Computed values

a mean-field microkinetic model on r2SCAN+rVV10//rev-vdW-DF2 (worse than guessing on published processes) run on thermal atomic layer deposition of Pt on Pt(111) from Pt(CH2CHCH2)2 and H2, with Pt(CH2CHCH2)2 dosed first, doses: 10 Pa for 2 s then 100 Pa for 10 s, with 5 s purges (remark: this model missed its lab check; the precursor already loosens a ligand as it lands; the model has no sink for the precursor's carbon, so any that stays limits growth; no sign that the precursor is stable; the window has gaps; near this end, growth that counts as self-limited may still rise with the dose) finished: maximum ALD window temperature in a 50–400 °C scan = 400 °C